{"formula": "4H-CSi", "sg": "#186", "case": "W interstitial, lowest-energy configuration for each charge state", "xc": "r2SCAN", "remark": "not checked against measurements", "lowest principal value of the force dipole tensor at defect charge q = +1, Fermi level at the top of the valence band (positive when it dilates the crystal) [eV]": 10.3, "middle eigenvalue of the elastic dipole tensor, charge state +1, EF at the valence band maximum (positive for lattice expansion) [eV]": 28.3, "P_max(q = +1, EF = E_VBM), largest eigenvalue of the elastic dipole tensor (positive = expansion) [eV]": 28.3}